Formula	Case	Functional	Remark	Result
OH-terminated m-HfO2(-111) (terminal OH: 2.3 nm⁻², bridging OH: 2.3 nm⁻²)	surface Hf atom (bonded to 6 O; 1.9 Å below the surface's top heavy atom; one of 6 alike)	r²SCAN ΔSCF on r²SCAN+rVV10 geometries	its lab check passed, but had no case like this; its calibration, in a metal, may not carry over; less sure for a transition metal in a compound	Hf 4f7/2 XPS binding energy on the vacuum scale with single-line experimental calibration 21.52 eV
hydroxylated α-cristobalite SiO2(101) (single silanols, 4.9 OH/nm²)	Hf atom (in C7H12HfNS; bonded to N, 5 C and S, and to O of the surface) of the adsorbed product of the step O-Hf(C5H5)(NMe2)2* + H2S → O-Hf(C5H5)(NMe2)(SH)* + HNMe2 (earlier: HfCp(NMe2)3 binds at O-H and loses NMe2 as HNMe2), θ = 0.61 nm⁻²	PBEsol ΔSCF on r²SCAN+rVV10 geometries	its lab check passed, but had no case like this; its calibration, in a metal, may not carry over; the product may have lower forms; less sure for a transition metal in a compound	Hf 4f7/2 XPS binding energy referred to the vacuum level of the surface before adsorption and calibrated to a single measured peak 21.37 eV